First-principles data

crystal, system, method, remark, "E_f(EF,electrode) relative to molecular H2 [eV]"
"interstitial H in the stack W(110)/amorphous Al2O3/W(110), with 6.2 additional O/nm²", "within the electrode, d = 3.8 Å from interface 1, 8.8×10¹³ cm^-2", HSE06 hybrid DFT, one site in one model; not checked against measurements, 0.76